DFT results

According to RPBE, a Si dangling bond (backed by two Si and one Ge, a centre of the Pb family) near the interface of SiO2 on Si0.75Ge0.25(001) coherently strained to Si (0.9 Å into the Si0.75Ge0.25 from interface 1, total charge 0, reaction: Si-H + HF → Si-F + H2) (remark: one path at one site in one model; the products have a lower arrangement; not checked against measurements) has a relative energy of the final state (zero = neutral passivated site alone + HF gas) of -0.24 eV.